Simulation summary

## Y3Ni2Sn3 (Cmcm)
r²SCAN results
electrons per atom (filled shells, Sn 5p): 3.1
band centre from the Fermi level (filled shells, Sn 5p): -2.72 eV

## Ir3FeLa2P4 (P-4m2)
r²SCAN results
electrons per atom (filled shells, Ir 5d): 8.0
band centre from the Fermi level (filled shells, Ir 5d): -3.48 eV
electrons per atom (filled shells, P 3p): 3.5
band centre from the Fermi level (filled shells, P 3p): -4.79 eV

## InZnY2 (P4/mmm)
r²SCAN results
electrons per atom (filled shells, In 5p): 2.4
band centre from the Fermi level (filled shells, In 5p): -2.02 eV

## Ga2In2La3 (C2/m)
r²SCAN results
electrons per atom (filled shells, In 5p): 2.1
band centre from the Fermi level (filled shells, In 5p): -1.53 eV
electrons per atom (filled shells, Ga 4s): 1.0
band centre from the Fermi level (filled shells, Ga 4s): -6.44 eV
electrons per atom (filled shells, Ga 4p): 2.2
band centre from the Fermi level (filled shells, Ga 4p): -2.21 eV

## Ag2PdBa (Cmcm)
r²SCAN results
electrons per atom (filled shells, Ba 5p): 6.0
band centre from the Fermi level (filled shells, Ba 5p): -13.90 eV
electrons per atom (filled shells, Pd 4d): 9.6
band centre from the Fermi level (filled shells, Pd 4d): -2.43 eV
electrons per atom (filled shells, Ag 4d): 9.9
band centre from the Fermi level (filled shells, Ag 4d): -4.66 eV

## Nb3SI4Br3 (P3m1)
r²SCAN+rVV10 results
electrons per atom (filled shells, Nb 4d): 4.1
band centre from the valence band top (filled shells, Nb 4d): -2.33 eV
electrons per atom (filled shells, S 3p): 4.3
band centre from the valence band top (filled shells, S 3p): -3.17 eV
electrons per atom (filled shells, I 5p): 5.2
band centre from the valence band top (filled shells, I 5p): -2.48 eV

## Ga2PdMg2 (C2/m)
r²SCAN results
electrons per atom (filled shells, Pd 4d): 9.4
band centre from the Fermi level (filled shells, Pd 4d): -3.68 eV
electrons per atom (filled shells, Ga 4s): 1.4
band centre from the Fermi level (filled shells, Ga 4s): -6.40 eV
electrons per atom (filled shells, Ga 4p): 2.8
band centre from the Fermi level (filled shells, Ga 4p): -2.86 eV

## Sn2OF2 (P42/nmc)
r²SCAN results
electrons per atom (filled shells, F 2p): 5.6
band centre from the valence band top (filled shells, F 2p): -4.95 eV

## SnNi9Ti2 (P4/mmm)
r²SCAN results
electrons per atom (filled shells, Sn 5p): 3.0
band centre from the Fermi level (filled shells, Sn 5p): -4.77 eV

## La6Ag5 (Immm)
r²SCAN results
electrons per atom (filled shells, La 5d): 2.2
band centre from the Fermi level (filled shells, La 5d): -1.53 eV
electrons per atom (filled shells, La 4f): 0.1
band centre from the Fermi level (filled shells, La 4f): -1.34 eV
electrons per atom (filled shells, Ag 4d): 9.7
band centre from the Fermi level (filled shells, Ag 4d): -5.12 eV

## Mn2AcSr3O8 (Amm2)
r²SCAN+U results
electrons per atom (filled shells, Mn 3d): 4.9
band centre from the Fermi level (filled shells, Mn 3d): -4.68 eV
electrons per atom (filled shells, Ac 6d): 1.2
band centre from the Fermi level (filled shells, Ac 6d): -3.86 eV
electrons per atom (filled shells, Ac 5f): 0.4
band centre from the Fermi level (filled shells, Ac 5f): -3.44 eV

## BiAsS3 (Pnma)
r²SCAN+rVV10 results
electrons per atom (filled shells, S 3p): 4.6
band centre from the valence band top (filled shells, S 3p): -2.91 eV

## Zr2PdCu3Al2 (P3m1)
r²SCAN results
electrons per atom (filled shells, Al 3p): 2.6
band centre from the Fermi level (filled shells, Al 3p): -2.94 eV

## Ba3In2H6P6O18 (R-3)
r²SCAN results
electrons per atom (filled shells, Ba 5p): 6.0
band centre from the valence band top (filled shells, Ba 5p): -10.07 eV
electrons per atom (filled shells, In 5s): 0.5
band centre from the valence band top (filled shells, In 5s): -6.24 eV
electrons per atom (filled shells, In 5p): 0.8
band centre from the valence band top (filled shells, In 5p): -4.51 eV

## SrCa3Si2 (Pmc21)
r²SCAN results
electrons per atom (filled shells, Si 3p): 4.4
band centre from the valence band top (filled shells, Si 3p): -0.99 eV

## MoU2K2O10 (P2_1/c)
r²SCAN results
electrons per atom (filled shells, K 3p): 6.0
band centre from the valence band top (filled shells, K 3p): -11.81 eV
electrons per atom (filled shells, U 6d): 1.7
band centre from the valence band top (filled shells, U 6d): -3.48 eV
electrons per atom (filled shells, U 5f): 2.6
band centre from the valence band top (filled shells, U 5f): -2.01 eV